Task: estimate the MACE-MPA-0+D3(BJ) (machine-learned potential) result for a Va_O (q = 0) center (site 2 of 6) in Al4GeO10Si (Amm2, No. 38) (48-atom cell, chemical potentials of the pure elements).
Answer: formation energy E_f 7.69 eV

Q: What does rVV10 give for a neutral Mo-on-Te antisite in TaMoS3Te (Imm2) (24-atom cell) (remark: doubtful: the cell, or its vacuum, may be too small for this result)?
A: The mean density of states in a window of roughly ±0.4 eV centred on E_F is 0.335 states/eV per atom.

Task: estimate the DFT (r2SCAN) result for intermetallic WRuCuNi (Pmmm, No. 47).
Answer: computed bandgap energy 0.00 eV

Q: What does HISS give for an Al_Nb center in columbium (Im-3m, No. 229) (substitution level 1/32)?
A: The mean density of states in a window of roughly ±0.4 eV centred on E_F is 1.041 states/eV per atom.

Task: estimate the DFT (r2SCAN) result for a neutral Zr interstitial in Zr3NO (R-3) (30-atom cell, from the pure elements).
Answer: formation energy E_f 5.37 eV

Task: estimate the PBEsol+DMFT result for a W_Ba center in barium lanthanum ruthenium oxide Ba2LaRuO6 (R-3, No. 148) (substitution level 1/8) (remark: not the ground state).
Answer: largest long-lived d-shell local moment in the paramagnetic state 1.754 Bohr magnetons and largest instantaneous d-shell moment m_inst 2.124 Bohr magnetons

Task: estimate the rVV10 result for a neutral Sn-on-S antisite (site 3 of 3) in Zr2Sn2S3Se5 (P3m1) (36-atom cell, from the pure elements) (remark: doubtful).
Answer: formation energy E_f 3.70 eV

Q: What does rev-vdW-DF2 give for a Va_W (q = 0) center (site 2 of 2) in tungsten molybdenum vanadium selenide W2MoVSe8 (Pmm2, No. 25) (24-atom cell, chemical potentials of the pure elements)?
A: The formation energy E_f is 4.46 eV.